Calculated properties

According to PBE+D3(BJ), trigonal ZrTe₂ (space group P3̄m1, No. 164) has a product of resistivity and electron mean free path in the ab plane of 21.98 10⁻¹⁶ Ω m² and a ρλ product along [001] of 62.47 10⁻¹⁶ Ω m².
At the DFT (PBE) level, D022 Al₃Ta shows a product of resistivity and electron mean free path in the ab plane of 56.85 10⁻¹⁶ Ω m² and a ρλ product along [001] of 40.83 10⁻¹⁶ Ω m².
At the r²SCAN+rVV10 level, hexagonal AlAg (space group P6̄m2, No. 187) shows a product of resistivity and electron mean free path in the ab plane of 13.62 10⁻¹⁶ Ω m² and a ρλ product along [001] of 12.74 10⁻¹⁶ Ω m².
According to DFT (PBE), gamma-MoC (under 3 GPa pressure) has a product of resistivity and electron mean free path in the ab plane of 15.48 10⁻¹⁶ Ω m² and a ρλ product along [001] of 18.90 10⁻¹⁶ Ω m².
According to DFT (PBEsol), tetragonal CuW (space group P4/nmm, No. 129) has a product of resistivity and electron mean free path in the ab plane of 10.45 10⁻¹⁶ Ω m² and a ρλ product along [001] of 16.66 10⁻¹⁶ Ω m².
According to DFT (PBEsol), trigonal SnPdAuBi (space group P3m1, No. 156) has a product of resistivity and electron mean free path in the ab plane of 9.569 10⁻¹⁶ Ω m² and a ρλ product along [001] of 13.90 10⁻¹⁶ Ω m².
At the DFT (PBE) level, hexagonal CuNi₂Ru (space group P6̄m2, No. 187) shows a product of resistivity and electron mean free path in the ab plane of 6.410 10⁻¹⁶ Ω m² and a ρλ product along [001] of 7.559 10⁻¹⁶ Ω m².
At the DFT (PBE) level, Os (space group P63/mmc) (at 6 GPa) shows a product of resistivity and electron mean free path in the ab plane of 6.413 10⁻¹⁶ Ω m² and a ρλ product along [001] of 4.345 10⁻¹⁶ Ω m².
At the DFT (PBE) level, rhombohedral NiRu (space group R3̄m, No. 166) shows a product of resistivity and electron mean free path in the ab plane of 4.445 10⁻¹⁶ Ω m² and a ρλ product along [001] of 4.918 10⁻¹⁶ Ω m².
According to DFT (PBE), tetragonal AlCuPt₂ (space group P4/mmm, No. 123) has a product of resistivity and electron mean free path in the ab plane of 25.88 10⁻¹⁶ Ω m² and a ρλ product along [001] of 16.46 10⁻¹⁶ Ω m².
According to PBE+D3(BJ), 3R-NbSe₂ (space group R3m, No. 160) has a product of resistivity and electron mean free path in the ab plane of 11.68 10⁻¹⁶ Ω m² and a ρλ product along [001] of 61.25 10⁻¹⁶ Ω m².
At the RPBE level, hcp Ag (space group P6₃/mmc, No. 194) shows a product of resistivity and electron mean free path in the ab plane of 8.792 10⁻¹⁶ Ω m² and a ρλ product along [001] of 9.278 10⁻¹⁶ Ω m².
According to DFT (PBE), trigonal BaSi₂ (space group P3̄m1, No. 164) has a product of resistivity and electron mean free path in the ab plane of 22.77 10⁻¹⁶ Ω m² and a ρλ product along [001] of 30.01 10⁻¹⁶ Ω m².
At the PBE+D3(BJ) level, 1T-TaS₂ (space group P3̄m1, No. 164) shows a product of resistivity and electron mean free path in the ab plane of 9.657 10⁻¹⁶ Ω m² and a ρλ product along [001] of 33.93 10⁻¹⁶ Ω m².
According to DFT (PBE), tetragonal AlRuTaTi (space group P4mm, No. 99) has a product of resistivity and electron mean free path in the ab plane of 7.256 10⁻¹⁶ Ω m² and a ρλ product along [001] of 21.08 10⁻¹⁶ Ω m².
At the PBE+D3(BJ) level, hcp Tl shows a product of resistivity and electron mean free path in the ab plane of 12.84 10⁻¹⁶ Ω m² and a ρλ product along [001] of 8.874 10⁻¹⁶ Ω m².